perovskite CaTiO₃ with 1 Bi_Ca and 1 Li_Ca substitutions in 8 formula units (most stable of the arrangements considered, mechanically free, symmetry Pm, pseudocubic a, b, c from shortest to longest) was studied in DFT (PBEsol) (remark: not checked against measurements; the perovskite cell's tilts and polarity may come from its cation order; the cell is polar, so this may be a frozen ferroelectric's response; includes local shifts around the defects), where its ionic polarization from formal charges equals 23.8 μC/cm².
Within DFT (PBEsol), a (111) SrTiO₃/BaZrO₃ perovskite SL (2/2 cation-layer repeat, stress σ = 0, SG P1, axes apc ≤ bpc ≤ cpc) (remark: not checked against measurements; functionals disagree on how polar it is; the cell is polar, so this may be a frozen ferroelectric's response; omits the quantum motion that keeps real SrTiO3 non-polar) is found to have an ionic polarization from formal charges of 6.7 μC/cm².
rutile TiO2 with 2 In for Ti and 2 interstitial H in 8 formula units (lowest arrangement found, stress-free, space group Pm, the ideal rutile cell's axes a ≤ b) was studied in DFT (PBEsol) (remark: not checked against measurements; the cell is polar, so this may be a frozen ferroelectric's response; undoped rutile TiO2 comes out much too soft; includes local shifts around the defects), where its ionic polarization from formal charges equals 5.3 μC/cm².
(Sc, F) co-substituted perovskite BaTiO₃ (1 Sc on Ti sites and 1 F on O sites per 8 formula units) (lowest-energy configuration found, zero stress, space group Cm, pseudocubic axes with a ≤ b ≤ c) was studied in r²SCAN+rVV10 (remark: not checked against measurements; the cell is polar, so this may be a frozen ferroelectric's response; includes local shifts around the defects), where its ionic polarization from formal charges equals 21.3 μC/cm².
Within r²SCAN+rVV10, the anatase polymorph of TiO₂ with 2 Y and 1 Mo incorporated substitutionally at Ti sites for every 16 formula units (relaxed to zero stress, lowest-energy configuration sampled, SG P1, axes as in ideal anatase, a ≤ b) (remark: not checked against measurements; the cell is polar, so this may be a frozen ferroelectric's response; includes local shifts around the defects) is found to have an ionic polarization from formal charges of 7.7 μC/cm².
Within DFT-LDA, perovskite BaTiO3 with 2 Na for Ba and 2 Ta for Ti in 8 formula units (one quasi-random cell, stress-free, space group Cm, pseudocubic axes a ≤ b ≤ c) (remark: not checked against measurements; the cell is polar, so this may be a frozen ferroelectric's response; includes local shifts around the defects) is found to have an ionic polarization from formal charges of 17.4 μC/cm².
perovskite CaTiO3 with 1 In for Ti and 1 Ta for Ti in 8 formula units (lowest arrangement found, stress-free, space group P1, pseudocubic axes a ≤ b ≤ c) was studied in DFT (PBEsol) (remark: not checked against measurements; the cell is polar, so this may be a frozen ferroelectric's response; includes local shifts around the defects), where its ionic polarization from formal charges equals 10.2 μC/cm².
(Na, Nb) co-substituted perovskite CaTiO₃ (2 Na on Ca sites and 2 Nb on Ti sites per 8 formula units) (one SQS supercell relaxed to zero stress, P1 symmetry, pseudocubic a ≤ b ≤ c) was studied in r²SCAN+rVV10 (remark: not checked against measurements; the perovskite cell's tilts and polarity may come from its cation order; the cell is polar, so this may be a frozen ferroelectric's response; includes local shifts around the defects), where its ionic polarization from formal charges equals 17.0 μC/cm².
Within r²SCAN+rVV10, (Pb, F) co-doped rutile TiO₂ with 1 Pb replacing Ti and 2 F replacing O in 16 formula units (lowest-energy arrangement identified, zero stress, space group C2, ideal rutile cell setting with a ≤ b) (remark: not checked against measurements; the rutile cell can't hold a distortion that may lower it; the cell is polar, so this may be a frozen ferroelectric's response; undoped rutile TiO2 comes out much too soft; includes local shifts around the defects) is found to have an ionic polarization from formal charges of 1.7 μC/cm².
perovskite CaTiO3 with 4 Nd for Ca and 4 Al for Ti in 8 formula units (one quasi-random cell, stress-free, space group P1, pseudocubic axes a ≤ b ≤ c) was studied in r²SCAN+rVV10 (remark: not checked against measurements; the perovskite cell's tilts and polarity may come from its cation order; the cell is polar, so this may be a frozen ferroelectric's response; includes local shifts around the defects), where its ionic polarization from formal charges equals 2.0 μC/cm².
Within DFT (PBEsol), a (110) SrTiO₃/CaTiO₃ perovskite SL (1 and 3 cation planes in turn, stress-free, space group Pcc2, pseudocubic axes a ≤ b) (remark: not checked against measurements; the cell is polar, so this may be a frozen ferroelectric's response; omits the quantum motion that keeps real SrTiO3 non-polar) is found to have an ionic polarization from formal charges of 26.0 μC/cm².
Ruddlesden-Popper Sr4Ti3O10 with 2 Ba for Sr in 2 formula units (lowest arrangement found, stress-free, space group I4mm, the ideal Ruddlesden-Popper cell's axes a ≤ b) was studied in DFT-LDA (remark: not checked against measurements; functionals disagree on whether it's polar; the cell is polar, so this may be a frozen ferroelectric's response; includes local shifts around the defects), where its ionic polarization from formal charges equals 1.0 μC/cm².
Within r²SCAN+rVV10, the 8-formula-unit perovskite SrZrO₃ cell containing 1 Zr in place of Sr and 1 vacant Sr site (lowest-energy configuration found, zero stress, Pmm2, pseudocubic axes a ≤ b ≤ c) (remark: not checked against measurements; the cell is polar, so this may be a frozen ferroelectric's response; includes local shifts around the defects) is found to have an ionic polarization from formal charges of 12.0 μC/cm².
Within DFT (PBEsol), (Y, Cl) co-doped rutile TiO₂ with 1 Y replacing Ti and 1 Cl replacing O in 16 formula units (most stable ordering identified (Cm), optimized at zero stress, undistorted rutile axes labeled so that a ≤ b) (remark: not checked against measurements; the rutile cell can't hold a distortion that may lower it; the cell is polar, so this may be a frozen ferroelectric's response; undoped rutile TiO2 comes out much too soft; includes local shifts around the defects) is found to have an ionic polarization from formal charges of 23.4 μC/cm².
Within r²SCAN+rVV10, perovskite BaZrO3 with 2 Y for Zr and 1 O vacancy in 8 formula units (lowest arrangement found, stress-free, space group Pmm2, pseudocubic axes a ≤ b ≤ c) (remark: not checked against measurements; the cell is polar, so this may be a frozen ferroelectric's response; includes local shifts around the defects) is found to have an ionic polarization from formal charges of 2.2 μC/cm².
Within DFT-LDA, perovskite SrTiO3 with 6 Ca for Sr and 6 Zr for Ti in 8 formula units (one quasi-random cell, stress-free, space group P1, pseudocubic axes a ≤ b ≤ c) (remark: not checked against measurements; the perovskite cell's tilts and polarity may come from its cation order; the cell is polar, so this may be a frozen ferroelectric's response; omits the quantum motion that keeps real SrTiO3 non-polar; includes local shifts around the defects) is found to have an ionic polarization from formal charges of 8.1 μC/cm².